SevenNet-0 (machine-learned potential) gives Mg2In3 (R-3m) (-3% biaxial strain in the (11-20) plane) an energy relative to the unstrained cell of 3.934 meV/atom and a mean in-plane stress, positive in tension of -0.856 GPa.
PET-OMat-S (machine-learned potential) gives LaMnPtGe2 (I-4m2) (-3% biaxial strain in the (001) plane, other dimensions held) an energy relative to the unstrained cell of 17.11 meV/atom and a mean in-plane stress, positive in tension of -5.487 GPa.
DFT-r2SCAN predicts that Fe2Pd3Pt2Ni (Amm2) (-3% uniaxial strain along [010]) (remark: doubtful) has an energy relative to the unstrained cell of 11.25 meV/atom.
PBEsol+D3(BJ) predicts that stannite Cu2CdGeSe4 (I-42m) (+2% biaxial strain in the (001) plane, other dimensions held) has an energy relative to the unstrained cell of 7.652 meV/atom and a mean in-plane stress, positive in tension of 2.915 GPa.
DFT-PBEsol gives ScTaO4 (P21) (+3% shear strain between [100] and [010]) an energy relative to the unstrained cell of 4.401 meV/atom and a shear stress of 4.351 GPa.
DFT-r2SCAN predicts that Ca2B2SiO7 (P-421m) (+2% uniaxial strain along [100]) has an energy relative to the unstrained cell of 3.089 meV/atom and a uniaxial stress, positive in tension of 5.160 GPa.
PET-OMat-S (machine-learned potential) predicts that AgCu2O4 (Imma) (-1% biaxial strain in the (010) plane) has an energy relative to the unstrained cell of 1.113 meV/atom and a mean in-plane stress, positive in tension of -1.329 GPa.
GFN1-xTB (tight binding) gives B4P3As (P3m1) (+2.4% shear strain between [11-20] and [1-100]) an energy relative to the unstrained cell of 3.131 meV/atom and a shear stress of 3.410 GPa.
DFT-r2SCAN gives Rh8Au (I4/mmm) (-3% biaxial strain in the (001) plane, other dimensions held) (remark: doubtful) an energy relative to the unstrained cell of 52.27 meV/atom.
SCAN predicts that Sb2Te3 (R-3c) (+2% uniaxial strain along [1-100]) has an energy relative to the unstrained cell of 0.198 meV/atom and a uniaxial stress, positive in tension of 0.282 GPa.
PET-MAD-S 1.6+D3(BJ) (machine-learned potential) gives HfS3 (Cmcm) (+2% biaxial strain in the (010) plane) an energy relative to the unstrained cell of 6.745 meV/atom and a mean in-plane stress, positive in tension of 2.540 GPa.
DFT-r2SCAN gives L12 Pd3Sn (Pm-3m) (+3% biaxial strain in the (111) plane, other dimensions held) an energy relative to the unstrained cell of 30.85 meV/atom and a mean in-plane stress, positive in tension of 9.380 GPa.